Computed values

crystal  space group  case  theory  remark  result
C₈H₁₀  P2₁/c, No. 14  at 4 GPa  r2SCAN+D3(BJ)  doubtful  reciprocal of the direction-averaged inverse hole effective mass 3.306 m₀
AlGaTeSSe  Pc, No. 7  +2.25% shear deformation between [100] and [010]  PBEsol  -  reciprocal of the direction-averaged inverse hole effective mass 0.482 m₀; ΔE vs. the undeformed cell 1.023 meV atom⁻¹; shear stress σs 0.521 GPa
1T-Gd₂CCl₂  P-3m1, No. 164  -  LDA  doubtful  reciprocal of the direction-averaged inverse hole effective mass 0.983 m₀
AgCa2GaTe4  I-42m  -  AK13  doubtful  reciprocal of the direction-averaged inverse hole effective mass 1.708 m₀